Computed values

Formula, Case, Theory, Remark, Result
(100)-oriented Si slab with a 2×1 reconstruction and every dimer atom singly terminated by H, "one impact of a neutral 15 eV Ar atom, normal incidence, aimed at a point 0.1 Å from the middle of the widest gap between the top atoms, trajectory passing 1.91 Å from a Si atom 1.2 Å below the top and 0.15 Å from a Si atom 2.5 Å below the top, slab at 0 K, depth measured down from the host's highest atom, negative above it", r2SCAN molecular dynamics, "one trajectory, not a mean", kinetic energy of the projectile at t = 50.3 fs 2.72 eV; kinetic energy of the projectile at t = 59.1 fs 0.58 eV; kinetic energy of the projectile at t = 142.7 fs 0.04 eV; kinetic energy of the projectile at t = 268.1 fs 0.15 eV; kinetic energy of the projectile at t = 382.5 fs 0.72 eV; kinetic energy of the projectile at t = 448.5 fs 0.78 eV
"hydroxylated monoclinic HfO2(-111), with 2.3 terminal OH and 2.3 bridging OH per nm², after adding 3.1 HF per nm²", "one impact of a neutral 25 eV Ar atom, at normal incidence onto a 0 K slab, aimed 0.1 Å from the highest Hf, flight line 0.69 Å from F (0.3 Å above the top) and 0.10 Å from Hf (1.6 Å below the top), depth below the top host atom, heights above it negative", r2SCAN molecular dynamics, "the total energy wasn't well conserved; one trajectory, not a mean", kinetic energy of the projectile at t = 1.2 fs 25.02 eV; kinetic energy of the projectile at t = 7.1 fs 24.88 eV; kinetic energy of the projectile at t = 13 fs 23.35 eV; kinetic energy of the projectile at t = 20.4 fs 13.89 eV; kinetic energy of the projectile at t = 29.8 fs 7.59 eV; kinetic energy of the projectile at t = 42 fs 4.56 eV
clean β-Si3N4 (0001) surface after reconstruction, "one impact of a neutral 25 eV Cl atom, normal incidence, impact parameters 1.78 Å to N (0.8 Å deep) and 0.46 Å to Si (1.9 Å deep), slab at 0 K, depth measured from the topmost host atom, positive inward", r2SCAN molecular dynamics, "one trajectory, not a mean", kinetic energy of the projectile at t = 0.8 fs 25.37 eV; kinetic energy of the projectile at t = 6.1 fs 25.62 eV; kinetic energy of the projectile at t = 11.4 fs 25.70 eV; kinetic energy of the projectile at t = 16.8 fs 23.94 eV; kinetic energy of the projectile at t = 22.8 fs 13.56 eV; kinetic energy of the projectile at t = 25 fs 6.66 eV
"α-cristobalite SiO2(101) with 4.9 single silanols per nm², after adding 2.5 HCl per nm²", "one impact of a neutral 50 eV Ar atom, incident along the normal, on a line that passes 1.64 Å from O 0.3 Å below the top and 1.97 Å from H at the top, slab at 0 K, depths below the host's highest atom, negative above it", r2SCAN molecular dynamics, "one trajectory, not a mean", kinetic energy of the projectile at t = 437.8 fs 0.46 eV
"GaN(0001) partially Cl-terminated, 3 Cl to every 4 top-layer Ga", "one impact of a neutral 15 eV Ar atom, incidence along the surface normal, impact parameter 1.42 Å with respect to Cl at height 1.8 Å and 0.16 Å with respect to Ga at depth 0.1 Å, surface temperature 0 K, depth counted downward from the top host atom", r2SCAN molecular dynamics, "one trajectory, not a mean", kinetic energy of the projectile at t = 46.4 fs 4.80 eV; kinetic energy of the projectile at t = 63.1 fs 1.79 eV; kinetic energy of the projectile at t = 127.7 fs 1.71 eV; kinetic energy of the projectile at t = 150.1 fs 1.92 eV; kinetic energy of the projectile at t = 169.8 fs 2.06 eV; kinetic energy of the projectile at t = 209.1 fs 2.31 eV
adsorbate-free Si0.5Ge0.5(100) with p(2×2) dimer buckling, "one impact of a neutral 50 eV Ar atom, normal incidence, impact parameters 0.68 Å to Ge (4.4 Å deep) and 1.25 Å to Si (5.8 Å deep), slab at 0 K, depth measured from the topmost host atom, positive inward", r2SCAN molecular dynamics, "one trajectory, not a mean", kinetic energy of the projectile at t = 0.8 fs 50.04 eV; kinetic energy of the projectile at t = 5 fs 50.00 eV; kinetic energy of the projectile at t = 9.2 fs 49.74 eV; kinetic energy of the projectile at t = 13.4 fs 48.90 eV; kinetic energy of the projectile at t = 17.7 fs 47.20 eV; kinetic energy of the projectile at t = 22 fs 45.24 eV
free monolayer of h-BN, "one impact of a neutral 50 eV Ar atom, incident at 75° from the normal, on a line that passes 1.94 Å from N at the top and 1.56 Å from B at the top, slab at 0 K, depths below the host's highest atom, negative above it", r2SCAN molecular dynamics, "one trajectory, not a mean", kinetic energy of the projectile at t = 25.9 fs 49.52 eV; kinetic energy of the projectile at t = 30.1 fs 49.17 eV; kinetic energy of the projectile at t = 51.5 fs 45.53 eV; kinetic energy of the projectile at t = 69.1 fs 44.93 eV; kinetic energy of the projectile at t = 95.5 fs 45.67 eV; kinetic energy of the projectile at t = 117.4 fs 45.74 eV